DFT results

r2SCAN+SOC run on PrBi (space group Fm-3m), holes (remark: The undoped crystal's own electrons and holes change the coefficient by 10 μV/K or more up to 10²⁰ per cm³ at 300 K, up to 10²¹ at 600 K and up to 10²¹ at 900 K, and the second set's often at heavier doping and lower temperature too. Those values, of which some even have their sign reversed, hang on the overlap, and on giving electrons and holes the same relaxation time. r2SCAN can close a real gap. In the DFT code and without spin-orbit coupling, HSE06 gives these bands no gap) finished: highest power factor over relaxation time (300 K) = 1.8 ×10¹⁰ W/(m K² s), highest power factor over relaxation time (600 K) = 4.0 ×10¹⁰ W/(m K² s), highest power factor over relaxation time (900 K) = 5.7 ×10¹⁰ W/(m K² s)
r2SCAN+SOC run on Zn2PdO4 (space group Imma, no. 74), hole-type charge carriers (remark: The undoped crystal's own electrons and holes change the coefficient by 10 μV/K or more up to 10¹⁸ per cm³ at 300 K, up to 10²⁰ at 600 K and up to 10²⁰ at 900 K, and the second set's often at heavier doping and lower temperature too. Those values, of which some even have their sign reversed, hang on the gap, and on giving electrons and holes the same relaxation time. r2SCAN usually makes a gap too narrow. HSE06 gives these bands a gap of 1.53 eV) finished: highest power factor over relaxation time (300 K) = 6.9 ×10¹⁰ W/(m K² s), highest power factor over relaxation time (600 K) = 20 ×10¹⁰ W/(m K² s), highest power factor over relaxation time (900 K) = 33 ×10¹⁰ W/(m K² s)